Q: What does DFT (r2SCAN) give for platinum substituting for nickel in Ni2CaO5 (Pmmn, no. 59) (1 in 8)?
A: The density of states within about 0.4 eV of the Fermi level is 0.248 states/eV per atom, the spin polarisation near the Fermi level is 25.31 %, the net spin moment of the cell is 6.25 μB and the largest spin moment on one atom is 0.921 μB.

Q: What does PET-OMat-S (machine-learned potential) give for KGeNO (Pca2_1, no. 29)?
A: The volume is 15.7 Å³/atom.

Task: estimate the optB88-vdW result for IrAgCs2Cl6(110) surface (Fm-3m, no. 225) (7.1 Å film) (remark: doubtful: it includes the strain energy of another functional's geometry).
Answer: surface energy 0.40 J/m2

Task: estimate the DFT (PBEsol) result for HgCs (P-1, no. 2).
Answer: density of states within about 0.4 eV of the Fermi level 0.703 states/eV per atom

Task: estimate the PET-OMat-S (machine-learned potential) result for Sc8As3Se4 (C2/m, no. 12).
Answer: bulk modulus 76 GPa

Q: What does DFT (r2SCAN) give for Ga2RhSc3(110) surface (P4/mmm, no. 123) (9.3 Å film)?
A: The work function is 3.91 eV.

Task: estimate the hybrid DFT (HSE06) result for the (110) surface of ZrRh5In4 (P4/mmm) (4.6 Å film).
Answer: work function 4.37 eV

Q: What does DFT (PBEsol) give for Ir substituting for Rh (site 1 of 2) in RhSi3As2 (P1) (1 in 6)?
A: The substitution energy is 0.06 eV.

Q: What does optB88-vdW give for a neutral Ga-on-Pt antisite (next to 3 Ca, 2 Ga and 4 Sn) in Ca2Pt2GaSn3 (Cm) (32-atom cell, from the pure elements) (remark: doubtful: it includes the strain energy of another functional's geometry)?
A: The defect formation energy is 1.59 eV.

Task: estimate the DFT-LDA result for SnPb4SSe4(100) surface (I4/m, no. 87) (9.5 Å film).
Answer: electron affinity 3.84 eV

Q: What does DFT (r2SCAN) give for ZnAu2Mg4 (R-3m, no. 166)?
A: The lattice constant a is 4.574 Å and the lattice constant c is 21.98 Å.

Task: estimate the DFT (PBEsol) result for Al4CoRh5(110) surface (P4/mmm, no. 123) (6.3 Å film).
Answer: density of states within about 0.2 eV of the Fermi level 0.683 states/eV per atom, spin polarisation near the Fermi level -26.91 % and largest spin moment on one atom 2.146 μB

Task: estimate the hybrid DFT (HSE06) result for AlLa3Mg (Cmcm, no. 63) (remark: doubtful: it includes the strain energy of another functional's geometry).
Answer: energy of formation -0.23 eV/atom

Q: What does optB88-vdW give for Ta substituting for Nb (12-fold site) in Nb5Te4 (I4/m) (1 in 15)?
A: The density of states within about 0.4 eV of the Fermi level is 0.658 states/eV per atom.

Q: What does r2SCAN+rVV10 give for Sn2FeZr6 (P-62m, no. 189)?
A: The energy of formation is -0.40 eV/atom.

Task: estimate the r2SCAN+rVV10 result for NiPdF6(11-20) surface (R-3, no. 148) (4.9 Å film).
Answer: net moment 0.25 μB/atom

Q: What does BEEF-vdW give for the (110) surface of ZrTi2Fe3 (P4/mmm) (6.3 Å film) (remark: doubtful)?
A: The work function is 4.44 eV.

Q: What does DFT (r2SCAN) give for WRu2Pt (P4/mmm)?
A: The density of states within about 0.4 eV of the Fermi level is 0.530 states/eV per atom.

Q: What does PBEsol+SOC give for magnesium substituting for lithium in CuSr2LiO4 (P4/mmm, no. 123) (1 in 4)?
A: The calculated gap between filled and empty levels is 0.000 eV.

Q: What does PBEsol+DMFT give for the (111) surface of Pd2Ni6N (Fm-3m) (4.2 Å film)?
A: The largest lasting moment of a d shell in the paramagnet is 0.518 μB, the largest instantaneous moment of a d shell is 1.071 μB and the mass enhancement of the quasiparticles is 2.917.

Task: estimate the hybrid DFT (HSE06) result for Ag3Pt2 (P4_2/m, no. 84).
Answer: density of states within about 0.2 eV of the Fermi level 0.348 states/eV per atom

Task: estimate the r2SCAN+SOC result for a neutral vacant titanium site (site 3 of 3) in TaTi7C4 (R3m, no. 160) (24-atom cell).
Answer: density of states within about 0.4 eV of the Fermi level 0.556 states/eV per atom

Task: estimate the DFT (PBEsol) result for copper(II) tantalate (CuTa2O6) (Imm2, no. 44).
Answer: transverse speed of sound in a polycrystal 3.312 km/s and elastic Debye temperature 479.6 K

Task: estimate the mBEEF result for selenium substituting for tellurium in K2TeBr4I2 (I4/m, no. 87) (1 in 4).
Answer: calculated widest gap near the Fermi level 1.832 eV and calculated gap between filled and empty levels 1.832 eV